First-principles data

According to PBEsol, the C_N^0 defect in orthorhombic CsNC (space group Amm2) (36-atom supercell, elemental reference states) has a formation energy of 4.81 eV.